Formula, Symmetry, Case, Method, Mean distance to the nearest neighbour [Å], Shortest distance from Ni to its first shell of neighbours [Å], Longest distance from Ni to its first shell of neighbours [Å]
intermetallic TaNi6Cd, P4/mmm, "-3% biaxial strain in the (001) plane, other dimensions held", r²SCAN, 2.510, 2.509, 2.587